Simulation summary

With r²SCAN+rVV10, we obtain for a neutral Nb-on-W antisite in TiW2NbSe8 in P-6m2 (36-atom cell) an average nearest-neighbor outward relaxation at the defect site of 0.040 Å and a max. displacement of host atoms of 0.046 Å.